DFT results

r²SCAN predicts that KNa3S4 (potassium sodium sulfide) [P-3m1] has a density ρ of 2.02 g/cc, a signed distance to the hull of all other phases (positive above) of 12 meV/atom and a cohesive energy of the solid of 3.02 eV/atom.
r²SCAN gives ScIrGe (scandium iridium germanide) [Pnma] a density ρ of 10.30 g/cc, a signed distance to the hull of all other phases (positive above) of -68 meV/atom, a cohesive energy of the solid of 6.05 eV/atom and a N(EF) of 0.24 per eV per atom.
As measured, Zr(SeO3)2 (phase not stated) has a density of 4.3 g/cm³. r²SCAN gives Zr(SeO3)2 [P21] a density ρ of 3.96 g/cc, a signed distance to the hull of all other phases (positive above) of 11 meV/atom and a cohesive energy of the solid of 4.86 eV/atom.
r2SCAN+rVV10 predicts that Na2Sr2O3 (sodium strontium oxide) [R-3m] has a density ρ of 4.13 g/cc, a signed distance to the hull of all other phases (positive above) of 16 meV/atom and a cohesive energy of the solid of 4.42 eV/atom.
r²SCAN predicts that NbMo3 intermetallic [Fm-3m] has a density ρ of 9.80 g/cc, a signed distance to the hull of all other phases (positive above) of -1 meV/atom, a cohesive energy of the solid of 5.92 eV/atom and a N(EF) of 0.53 per eV per atom.
r²SCAN gives Cs2U2O7 (cesium uranium oxide) [C2/m] a density ρ of 6.48 g/cc, a signed distance to the hull of all other phases (positive above) of 7 meV/atom and a cohesive energy of the solid of 5.96 eV/atom.
r²SCAN predicts that RbCu4PoS2 [P4mm] has a density ρ of 6.22 g/cc, a signed distance to the hull of all other phases (positive above) of 69 meV/atom, a cohesive energy of the solid of 3.44 eV/atom and a N(EF) of 0.19 per eV per atom.
r²SCAN gives Hf2CoCuSn2 intermetallic [I-42d] a density ρ of 10.48 g/cc, a signed distance to the hull of all other phases (positive above) of -102 meV/atom and a cohesive energy of the solid of 5.10 eV/atom.
r2SCAN+rVV10 gives BaAc2Te3S3 [Pmmn] a density ρ of 6.63 g/cc, a signed distance to the hull of all other phases (positive above) of -20 meV/atom, a cohesive energy of the solid of 4.90 eV/atom and a N(EF) of 0.16 per eV per atom.
GGA-PBE predicts that BaMg2Pt2 intermetallic [I4/mmm] has a density ρ of 8.24 g/cc, a signed distance to the hull of all other phases (positive above) of -15 meV/atom, a cohesive energy of the solid of 3.96 eV/atom and a N(EF) of 0.38 per eV per atom.
r²SCAN gives CaCu5-type YCu5 a density ρ of 7.71 g/cc and a N(EF) of 0.46 per eV per atom.
r2SCAN+rVV10 predicts that TlCuHfSe3 (thallium copper hafnium selenide) [Cmcm] has a density ρ of 8.15 g/cc, a signed distance to the hull of all other phases (positive above) of -16 meV/atom and a cohesive energy of the solid of 4.54 eV/atom.
r2SCAN+D4 predicts that ZnNH [P2_13] has a density ρ of 3.92 g/cc.
r2SCAN+rVV10 gives PdP4S5 [P4_2/mnm] a density ρ of 2.62 g/cc, a signed distance to the hull of all other phases (positive above) of 40 meV/atom and a cohesive energy of the solid of 3.67 eV/atom.
r2SCAN+rVV10 gives KAcS2 (potassium actinium sulfide) [R-3m] a density ρ of 4.47 g/cc, a signed distance to the hull of all other phases (positive above) of -77 meV/atom and a cohesive energy of the solid of 4.92 eV/atom.
r²SCAN gives MgNi2Be intermetallic [P4/mmm] a density ρ of 5.64 g/cc, a signed distance to the hull of all other phases (positive above) of 70 meV/atom, a cohesive energy of the solid of 3.94 eV/atom and a N(EF) of 0.27 per eV per atom.